{"compound": "monoclinic ZrO2", "space_group": "P21/c", "system": "Sc on Zr's site next to a vacancy of O, in its lowest form at each charge", "method": "r2SCAN meta-GGA", "remark": "not checked against measurements", "relaxation volume (charge -1, Fermi level at the valence band top) [Å³]": -0.7, "relaxation volume (charge -1, Fermi level at the conduction band bottom) [Å³]": -0.8, "slope of the formation energy with tensile biaxial strain in the (001) plane (charge -1, Fermi level at the valence band top) [meV/%]": -40, "slope of the formation energy with tensile strain under uniaxial stress along [100] (charge -1, Fermi level at the valence band top) [meV/%]": -40}
{"compound": "diantimony tritelluride", "system": "Te PKA, tetradymite structure, bonded to 6 Sb, 140-atom cell at 0 K, at r2SCAN+rVV10's lattice, kicked along [-0.35 1 -0.65 0.03], 36° from pointing at a bonded neighbour, on a line that passes 0.9 Å from the Te atom 4.2 Å ahead, one trajectory after a recoil of 10.9 eV", "method": "r²SCAN molecular dynamics", "potential energy over the perfect crystal's (at 880.35 fs) [eV]": 4.07, "potential energy over the perfect crystal's (at 1322.85 fs) [eV]": 3.22}
{"compound": "otherwise H-passivated Si(001)-(2×1) surface", "system": "band of the antisymmetric Si-C stretch of C bonded to four Si (mixed with the rock of SiH3 bonded to C; the lower in wavenumber of 2 such; 2 modes per cell) at the reacting site after the step Si2H6(g) → SiH3* + SiH3* (at the two atoms of one dimer (bare Si and bare C)), 2.4 nm² cell", "method": "rev-vdW-DF2", "remark": "the product may have lower forms", "mean length of the stretching bonds [Å]": 1.983}
{"compound": "interstitial H in amorphous InGaZnO4 of low density (4.75 g/cm³)", "system": "168-atom sample no. 1, Fermi level at the conduction band minimum, against ½H2", "method": "HSE06 (relaxed in HSE06)", "remark": "a learned potential made the glass; the activation energy is too high, to judge by measurements", "lowest formation energy plus long-range migration barrier (charge +1) [eV]": 0.50}
{"compound": "adlayer of atomic Al on Al-terminated D023-ZrAl3(110)", "system": "1.47 nm² cell", "method": "optB88-vdW//rev-vdW-DF2", "remark": "not checked against measurements", "mean formation energy per adsorbate (0.7 per nm², against Al(s)) [eV]": 0.00, "mean formation energy per adsorbate (2.0 per nm², against Al(s)) [eV]": -0.01, "mean formation energy per adsorbate (16.3 per nm², against Al(s)) [eV]": -0.02}
{"compound": "molybdenum hemicarbide", "space_group": "Pbcn", "system": "Ta(Mo) center, rich limits set by the pure elements or spontaneous vacancies, ignoring other compounds", "method": "r2SCAN meta-GGA", "remark": "not checked against measurements", "solution energy (Mo-rich, Ta from bulk Ta) [eV]": -0.89, "solution energy (C-rich, Ta from bulk Ta) [eV]": -1.14}
{"compound": "wurtzite GaN", "space_group": "P63mc", "system": "B on Ga's site next to Sn on Ga's site, charge +1, C1 symmetry, local vibrational mode: the 5th highest of 7, in a phonon gap", "method": "r2SCAN meta-GGA", "share of the mode's kinetic energy (on the defect's B)": 0.23, "share of the mode's kinetic energy (on an N 1.63 Å from the defect's B)": 0.21, "share of the mode's kinetic energy (on an N 1.65 Å from the defect's B)": 0.20, "share of the mode's kinetic energy (on an N 1.67 Å from the defect's B)": 0.14, "share of the mode's kinetic energy (on an N 1.70 Å from the defect's B)": 0.04, "angle of the motion from the c axis (for the defect's B) [degrees]": 84}
{"compound": "Rh adatom on adsorbate-free, siloxane-terminated α-quartz SiO2(0001), single-adatom limit", "method": "DFT (PBEsol)", "remark": "the same calculation in r2SCAN+rVV10 missed its lab check on metal adatoms; the adatom is metastable, as it's lower once it enters or rearranges the surface; functionals disagree on its spin", "adsorption energy from the free atom (negative if bound) [eV]": -1.317}
{"compound": "alpha-Al2O3", "space_group": "R-3c", "system": "Ca on Al's site next to interstitial Cu, in its lowest form at each charge", "method": "HSE06 hybrid DFT", "remark": "not checked against measurements", "relaxation volume (charge +2, Fermi level at the valence band top) [Å³]": 25.1, "relaxation volume (charge +2, Fermi level at the conduction band bottom) [Å³]": 41.6}
{"compound": "baddeleyite-type hafnium(IV) oxide", "system": "Mg(i) center, charge +2, no free-carrier scattering, 1e20 defects/cm³, averaged over directions", "method": "PBEsol (partly with r²SCAN force constants) + T-matrix and Boltzmann transport", "remark": "the same calculation in r2SCAN missed its lab check on dopants that give free carriers; the defect's scattering is probably a little low; the host's anharmonic force constants fit less well than usual", "lattice thermal conductivity at 200 K [W/(m K)]": 15.8, "lattice thermal conductivity at 400 K [W/(m K)]": 8.19, "lattice thermal conductivity at 600 K [W/(m K)]": 5.74}
{"compound": "bare Pt(111) surface", "system": "adsorbed product of the step WCl4* → WCl3* + Cl* (earlier: WCl5 dissociates at its bond to Cl), coverage 0.94 per nm²", "method": "r²SCAN on r²SCAN+rVV10 geometries", "remark": "the program warned about the relaxation's electronic state; the product may have lower forms", "work function with the adsorbate [eV]": 5.45}
{"compound": "amorphous oxide of In and Zn in the atomic ratio 2:1", "system": "Zn atom (bonded to 5 O at 1.88 to 2.29 Å), defect-free, quenched sample 8", "method": "r²SCAN with semicore states", "remark": "such values missed their lab check; a learned potential made the glass", "quadrupole coupling C_Q of ⁶⁷Zn [MHz]": -20.7}